WOF4* dissociation to WF4* + O* over Si-precovered, Si-terminated tetragonal WSi2(112) (14.5 adatoms/nm²), 1.24 nm² cell / optB88-vdW//rev-vdW-DF2 (remark: the same calculation in rev-vdW-DF2 missed its lab check on clean surfaces' barriers; the search may have missed a lower arrangement of the layer; only an estimate, as no saddle converged; the clean surface's value is doubtful) / transition-state destabilization relative to the clean surface, both energies referenced to the gas (positive = less stable): -1.05 eV
gaseous AsO, name: arsenic monoxide / binary-encounter-Bethe (BEB) theory on G0W0 levels//ωB97X-D3(BJ) (remark: not checked against measurements) / total electron-impact ionization cross section Q_ion(10 eV): 0.181 Å² / total electron-impact ionization cross section Q_ion(12 eV): 0.393 Å² / total electron-impact ionization cross section Q_ion(15 eV): 1.07 Å² / total electron-impact ionization cross section Q_ion(20 eV): 2.23 Å² / total electron-impact ionization cross section Q_ion(30 eV): 3.83 Å² / total electron-impact ionization cross section Q_ion(50 eV): 5.09 Å²
zinc-blende InP, antisite phosphorus on the indium sublattice next to a vacancy on the indium sublattice, charge -1, atom: P with 3 In at 2.52 to 2.53 Å, 2.2 Å from the defect / DFT (r2SCAN) / QTAIM atomic charge of P in the ground state: -0.68 e / Bader charge difference Δq of P (defective minus pristine crystal): 0.14 e
vacant Ga site near the interface of Al2O3 on a GaAs(001) substrate with Ga termination, 6.1 Å into the GaAs from interface 1, the upper cation-terminated (001) face of GaAs against Al2O3, at a site bonded to 4 As / hybrid DFT (HSE06) (remark: one site in one model; the defect moves or rebonds away from this site; not converged with the cell's size; a broken-symmetry spin state; this method missed its lab check) / effective correlation energy U_eff at charge state 0: -0.62 eV / effective correlation energy U_eff at charge state -1: -0.06 eV
gaseous Zn(tBu)2, name: bis(tert-butyl)zinc / binary-encounter-Bethe (BEB) theory on Hartree-Fock orbitals with an ωB97M-V threshold (remark: this method missed its lab check) / maximum of the total ionization cross section σ_ion(E) for electron collisions: 24.5 Å²
Ni3Al [Pm-3m], randomly placed Al atoms on Ni sites, 12.0 per 100 lattice sites, or 16% of the Ni sites, begun with parallel moments, atoms at rest, averaged over directions / PBEsol + Kubo-Greenwood (remark: spin-orbit coupling, which is left out, would probably raise it; any ferromagnetism of this host is weak, and may not be real) / single-spin-channel residual resistivity ρ_0 (spin parallel to the initial magnetisation): 290 μΩ·cm / spin-down residual resistivity (spin antiparallel to the initial moments): 290 μΩ·cm
zircon-type HfSiO4, fluorine replacing oxygen next to yttrium replacing hafnium, in its lowest form at each charge / hybrid DFT (HSE06) (remark: not checked against measurements) / ΔE^f (q = 0, hydrostatic, ΔV/V_0 = -1.5%): 189 meV / ΔE^f (q = 0, hydrostatic, ΔV/V_0 = +1.5%): -188 meV / strain-induced shift in formation energy under -2% in-plane biaxial strain on (001), charge state q = 0: 321 meV / strain-induced shift in formation energy under +2% in-plane biaxial strain on (001), charge state q = 0: -291 meV / change in defect formation energy at -1% strain under uniaxial stress along [100] for charge state 0, most favorable orientation: 58 meV / change in defect formation energy at +1% strain under uniaxial stress along [100] for charge state 0, most favorable orientation: -88 meV
Si-I, lead at a substitutional site, neutral / PBEsol (partly with r2SCAN force constants) + T-matrix (remark: not checked against measurements) / lowest phonon scattering resonance frequency (sharp or broad) from phase-shift analysis: 1.8 THz
amorphous SiO2 with 4.1×10¹⁴ F atoms/cm², etch step (*O)SiF3 + H(g) → *O• + SiHF3(g) (H• breaking the last Si-O back bond, from the Si side; once the site has reacted with 2 HF), at a site where one Si atom starts bonded to F at 1.56, F at 1.57, F at 1.57, O at 1.60 Å, 1.45 nm² cell / ωB97M-V//r2SCAN+rVV10 (remark: not checked against measurements; one patch of a glass that a learned potential made; one site of one small amorphous model; the surface is metastable, as it has a lower form) / reactant adsorption energy before reaction (negative means binding): 0.02 eV
Ru(0001) + 1/4 ML O (hcp hollows, 2×2), band of the symmetric C-H stretch of CH3 bonded to N (one mode per cell) at the reacting site after the step SiMe3(NMe2) → SiMe3* + NMe2*, 1.0 nm² cell / DFT-PBEsol (remark: not checked against measurements; the product may have lower forms) / per-cell infrared absorption intensity for light polarized normal to the surface: 8.0 km/mol
amorphous In-Ga-Zn oxide (In:Ga:Zn = 1:4:1), O atom (bonded to 3 Ga; 2.23 Å from the defect) at interstitial H (charge +1; as a hydroxyl; nearest metals Ga at 2.4 Å, Ga at 2.4 Å, Zn at 2.4 Å, Ga at 2.8 Å and Zn at 3.1 Å) / DFT (r2SCAN) (remark: not checked against measurements; a learned potential made the glass; without the cell's charged background, about 0.2 eV higher per unit of positive charge; with the core hole its sign may differ) / initial-state ΔBE(O 1s) vs. the O mean in the defect-free film: 0.07 eV / O 1s binding energy shift in the initial-state approximation, relative to the same atom without the defect: 0.20 eV
polar orthorhombic (space group No. 29) HfO2 co-substituted with Y (6.25% of cation sites) and Gd (6.25% of cation sites) plus compensating O-site vacancies (3.12% of O sites), stress-free, one quasi-random Hf28Y2Gd2O62 cell, uniform polarization reversal with the polar and spacer layers swapping roles / DFT (LDA) (remark: not checked against measurements) / energy barrier for polarization reversal: 44.6 meV per formula unit / energy difference between the reversed and initial states at fixed dopant positions: 42.0 meV per formula unit / spontaneous polarization P_s (half the switched charge along c): 43.5 μC/cm²